Computed values

tetragonal (P42/nmc) HfO₂:Al with Al at a cation-site fraction of 6.25% and compensating V_O at an O-site fraction of 1.56%, +1% biaxial strain relative to the polar phase's (001) plane, lowest-energy orientation for this phase, one Hf₃₀Al₂O₆₃ SQS cell
functional: r²SCAN+rVV10
remark: not checked against measurements; the tetragonal cell is distorted, and is tetragonal only on average
calculated VBM–CBM gap (counting any defect levels): 4.75 eV

Ti-doped monoclinic ZrO₂ (P21/c) with 6.25% of cation sites substituted, -3% biaxial strain relative to the polar phase's (001) plane, lowest-energy orientation for this phase, one Zr₃₀Ti₂O₆₄ SQS cell
functional: HSE06 on r²SCAN+rVV10 geometries
remark: not checked against measurements
calculated VBM–CBM gap (counting any defect levels): 4.82 eV

TiO₂ (anatase, 12 f.u.) with 1 of the Ti sites occupied by Mg and 1 of the O sites vacant, stress-free P1 structure, lowest-energy arrangement identified
functional: HSE06 on r²SCAN+rVV10 geometries
remark: not checked against measurements
calculated VBM–CBM gap: 4.16 eV

monoclinic (P21/c) ZrO2 with Lu on 12.5% of the cation sites and compensating vacancies on 3.12% of the O sites, stress-free, one quasi-random Zr28Lu4O62 cell
functional: r²SCAN+rVV10
remark: not checked against measurements
calculated VBM–CBM gap (counting any defect levels): 3.83 eV

rocksalt-structured Al₀.₇₅Sc₀.₂₅N with substitutional Ga at a cation fraction of 50%, zero stress, one Ga₂₄Sc₁₂Al₁₂N₄₈ special quasirandom structure (SQS)
functional: r²SCAN+rVV10
remark: the same calculation in HSE06 missed its lab check
calculated VBM–CBM gap (counting any defect levels): 2.55 eV

HfO₂:Y (6.25 cat%) in the monoclinic P21/c phase with compensating V_O on 1.56% of sites, +2% biaxial strain relative to the polar phase's (111) plane, lowest-energy orientation for this phase, one Hf₃₀Y₂O₆₃ SQS cell
functional: PBEsol
remark: not checked against measurements
calculated VBM–CBM gap (counting any defect levels): 3.59 eV

an antiparallel bilayer of HfSe2 in AbC AcB stacking, under a vertical pressure of 4 GPa, sites lettered from the bottom, anions in capitals
functional: optB86b-vdW
remark: not checked against measurements
calculated VBM–CBM gap: 0.42 eV

TiO₂ crystallized in the anatase phase, (100) thin film, +0.5% in-plane biaxial strain, Imma symmetry
functional: LDA
remark: not checked against measurements
calculated VBM–CBM gap: 2.12 eV

monoclinic (P21/c) ZrO2 with Mn on 3.12% of the cation sites and compensating vacancies on 1.56% of the O sites, stress-free, one quasi-random Zr31MnO63 cell
functional: HSE06
remark: not checked against measurements
calculated VBM–CBM gap (counting any defect levels): 3.51 eV

Al,F-codoped t-ZrO₂ (P42/nmc) with 12.5% Al on the cation sublattice and 6.25% F on the anion sublattice, zero stress, one Zr₂₈Al₄O₆₀F₄ special quasirandom structure (SQS)
functional: LDA
remark: not checked against measurements
calculated VBM–CBM gap (counting any defect levels): 3.98 eV

wurtzite GaN with Zn on 4.17% of the cation sites and Nb on 2.08% of the cation sites, stress-free, one quasi-random Ga45Zn2NbN48 cell
functional: HSE06
remark: this method missed its lab check
calculated VBM–CBM gap (counting any defect levels): 3.03 eV

wurtzite GaN with Ca on 8.33% of the cation sites and Zr on 8.33% of the cation sites, stress-free, one quasi-random Ga40Ca4Zr4N48 cell, lowest unconstrained path found for polarization reversal in 48 formula units
functional: HSE06 on r²SCAN+rVV10 geometries
calculated VBM–CBM gap (at the transition state): 2.81 eV

tetragonal (P42/nmc) ZrO2 with Gd on 3.12% of the cation sites and Ta on 3.12% of the cation sites, stress-free, one quasi-random Zr30GdTaO64 cell
functional: HSE06 on r²SCAN+rVV10 geometries
remark: not checked against measurements; 4f levels left out
calculated VBM–CBM gap (counting any defect levels): 5.57 eV

polar orthorhombic (Pca21) Hf0.5Zr0.5O2 with Zn on 3.12% of the cation sites and compensating vacancies on 1.56% of the O sites, (001) film at 0% biaxial strain, one quasi-random Zr16Hf15ZnO63 cell
functional: HSE06 on r²SCAN+rVV10 geometries
remark: not checked against measurements
calculated VBM–CBM gap (counting any defect levels): 5.14 eV

wurtzite-type Al₀.₇₅Sc₀.₂₅N with yttrium substituted on 8.33% of the cation sites, (0001) film, -2% biaxial strain, one Al₃₂Sc₁₂Y₄N₄₈ SQS
functional: HSE06 on r²SCAN+rVV10 geometries
remark: this method missed its lab check
calculated VBM–CBM gap (counting any defect levels): 4.63 eV

ZrO₂:Y (Pca2₁, 6.25% cation-site substitution, 1.56% of O sites vacant for charge balance), (001)-oriented film at -1% biaxial strain, single Zr₃₀Y₂O₆₃ special quasirandom structure, lowest unconstrained polarization-switching path found for 32 formula units
functional: HSE06 on r²SCAN+rVV10 geometries
calculated VBM–CBM gap (at the transition state): 5.24 eV